Formula; Symmetry; Method; Lattice mismatch strain with Si(001) at the best simple match [%]
O7 Sb1 Y3; Cmcm; r2SCAN; 3.7